Simulation summary

r2SCAN predicts that Ti11Co4Al9 (Cmmm) has a volume of 15.1 Å³/atom.
r2SCAN+rVV10 predicts that RaSr3Br8 (I4/mmm) has a volume of 34.9 Å³/atom.